Simulation summary

When In6 La1 Zr1 (P4/mmm, no. 123) is calculated with DFT-r2SCAN, the ε_2^inter(3 eV) is 12 and the ε_2^inter(5 eV) is 9.1.
When Ga3 Pt1 Sr2 Zn4 (P4̄m2, no. 115) is calculated with DFT-r2SCAN, the ε_2^inter(3 eV) is 8.2 and the ε_2^inter(5 eV) is 5.2.
When Nb1 Ta2 W1 (Fm3̄m, no. 225) is calculated with DFT-r2SCAN, the ε_2^inter(0.5 eV) is 27, the ε_2^inter(0.75 eV) is 10, the ε_2^inter(1 eV) is 7.0, the ε_2^inter(1.25 eV) is 8.0, the ε_2^inter(1.5 eV) is 12 and the ε_2^inter(2 eV) is 13.
We ran DFT-r2SCAN on Fe1 Ni1 Pd6 (P4/mmm, no. 123) and found that its ε_2^inter(3 eV) is 12 and its ε_2^inter(5 eV) is 5.1.
We ran DFT-r2SCAN on Ag2 Ge1 La2 Si1 (P6̄m2, no. 187) and found that its ε_2^inter(3 eV) is 11 and its ε_2^inter(5 eV) is 8.2.
When Ca2 Cu3 Ga4 Pd1 (P4̄m2, no. 115) is calculated with DFT-r2SCAN, the ε_2^inter(3 eV) is 4.4 and the ε_2^inter(5 eV) is 6.0.
We ran DFT-r2SCAN on Au1 Ca2 Fe1 N1 (P4/mmm, no. 123) and found that its ε_2^inter(3 eV) is 6.8 and its ε_2^inter(5 eV) is 5.3.
We ran DFT-r2SCAN on Au2 La8 Ni1 (C2/m, no. 12) and found that its ε_2^inter(3 eV) is 10 and its ε_2^inter(5 eV) is 5.2.